Calculated properties

Formula & Symmetry & System & Theory & Remark & Result \\
\hline
elementary step CHCHCHCCCHO* + O* → CCHCHCCCHO* + OH* on Ir(211) & - & - & r²SCAN+rVV10//rev-vdW-DF2 & the same calculation in rev-vdW-DF2 missed its lab check & reaction barrier referenced to the separately adsorbed reactants 1.68 eV \\
the reaction COH* → CO* + H* on Mo(321) & - & - & rev-vdW-DF2 & - & O-H bond length in the transition state (breaking bond) 1.23 Å; modulus of the imaginary harmonic frequency of the transition structure on a rigid slab 1326 cm-1; net Bader charge of the adsorbate at the transition state -1.12 e; zero-point energy correction to the forward activation energy -0.17 eV \\
polar orthorhombic ZrO₂ (space group Pca2_1) with 3.12% of the cations replaced by Ga and 3.12% by Ta & - & no applied stress, one SQS realization with cell contents Zr₃₀GaTaO₆₄ & r²SCAN+rVV10 & - & Ga effective coordination number 5.4; average length of bonds to Ga 2.018 Å; Zr effective coordination number 6.7; average length of bonds to Zr 2.143 Å; Ta effective coordination number 6.5; average length of bonds to Ta 2.041 Å \\
[Ru(H₂O)₆]³⁺ + CH₃O₃S⁻ ⇌ [Ru(CH₃O₃S)(H₂O)₅]²⁺ + H₂O in water & - & ligand, in any protonation state: methanesulfonate & PBE0-D3(BJ)/SMD//B3LYP-D4 with 12 explicit outer waters & the same calculation in ωB97M-V/SMD missed its lab check; the method's mean absolute error on like measurements is 2.2 log units & binding constant expressed as log10 K at 25 °C 0.6 \\
tetragonal (P42/nmc) Hf₀.₅Zr₀.₅O₂ doped with 6.25 at.% Ge (cation basis) & - & lattice-matched to the polar phase's (001) plane under -3% biaxial strain, own minimum-energy orientation, cation disorder from a single Hf₁₅Zr₁₅Ge₂O₆₄ SQS & r²SCAN+rVV10 & this method missed its lab check; the tetragonal cell is distorted, and is tetragonal only on average & average clamped static dielectric constant 27.6; out-of-plane static dielectric constant at fixed strain, with the fourfold axis along the film normal 18.1; lowest principal static dielectric constant at constant strain 18.1; intermediate principal value of the clamped static dielectric tensor 30.2; maximum principal static dielectric constant, strain-clamped 34.5 \\
non-crystalline In–Ga–Zn oxide with [In]:[Ga]:[Zn] = 3:1:2 & - & Ga atom (bonded to 4 O; 3.68 Å from the defect) at interstitial H (charge -1; as H on metal; nearest metals Zn at 1.6 Å, In at 2.1 Å, Zn at 2.6 Å, Zn at 2.7 Å and Zn at 3.1 Å) & LAK on r²SCAN geometries & such values missed their lab check; a learned potential made the glass; usually not the lowest form at this charge; the sign means little, as η is near 1 & ⁷¹Ga NMR quadrupolar coupling parameter C_Q 13.5 MHz \\
InGaZnO₄ & P2/m & S at the O position, Ga and Zn ordered in rows, charge +3, spin 1/2, on the O site with 3 In and 1 Zn at a mean 2.12 Å, about C1 symmetry, nucleus: O with 1 S at 1.63 Å, 1 Ga at 1.98 Å and 1 Zn at 2.19 Å, 1.63 Å from the atom with the most spin & r²SCAN on HSE06 geometries & this charge is never the stable one & electric quadrupole interaction constant eQV_zz/h of O-17 -9.96 MHz; spin-up minus spin-down electron count in the atom's Voronoi cell 0.074 electrons \\
c-In₂O₃ & - & vacant O lattice site, uncharged & GGA-PBEsol & a lower structure may have been missed; this charge state may not be the stable one & separation between the vacancy site and its nearest In neighbour 2.16 Å; distance of the 2nd closest In atom from the vacancy site 2.26 Å; 3rd shortest vacancy–In distance 2.32 Å; vacancy–In distance (4th nearest In atom) 2.35 Å; d(vac–O) for the 2 O atoms closest to the vacancy 2.68 Å \\